Simulation summary

NbCo2Al in P4/mmm was studied in MACE-MPA-0 (machine-learned potential), where its E_f equals -0.37 eV atom⁻¹.

In2SeS in P-6m2 (+1% biaxial strain in the (0001) plane) was studied in vdW-DF-C09, where its strain energy per atom equals 1.366 meV atom⁻¹ and its mean biaxial stress (tension positive) equals 0.771 GPa.

HfVAlC in P-6m2 (P3m1 order with 0% unlike pairs) was studied in LDA (VWN) (remark: doubtful: it includes the strain energy of another functional's geometry), where its E − E(P-3m1 order, 0% unlike pairs) equals 6.591 meV atom⁻¹.

In3Ga3P4Sb2 in P3m1 was studied in DFT-HSE06 (remark: doubtful: the step to a band edge, which was taken from another method's bands, may not hold here), where its theoretical band-gap energy equals 0.00 eV.

vacancy-ordered double perovskite potassium hexabromoplatinate(IV) was studied in DFT-PBE, where its effective mass of electrons equals 0.51 m₀.

ordered MgS0.5Te0.5 in P3m1 (+2% biaxial strain in the (11-20) plane) was studied in MACE-MPA-0+D3(BJ) (machine-learned potential) (remark: without LO-TO splitting), where its highest Γ-point phonon frequency equals 324 1/cm.

Within DFT-r2SCAN, delta-hafnium nitride (remark: without LO-TO splitting) is found to have a highest Γ-point phonon frequency of 500 1/cm.

Within DFT-r2SCAN, ordered Zr0.75Ti0.25N in Pm-3m is found to have a volume per atom of 11.5 A^3/atom.